[HSE06 hybrid DFT] h-boron nitride, carbon replacing boron, at the measured lattice, charge 0, spin 1/2, about C3v symmetry, nucleus: B with 3 N at 1.44 to 1.45 Å, 3.54 Å from the atom with the most spin, mean of 3 alike: ¹¹B nuclear quadrupole coupling eQV_zz/h = 3.71 MHz, asymmetry parameter η = 0.01, atomic spin population (Voronoi partitioning) = 0.001 electrons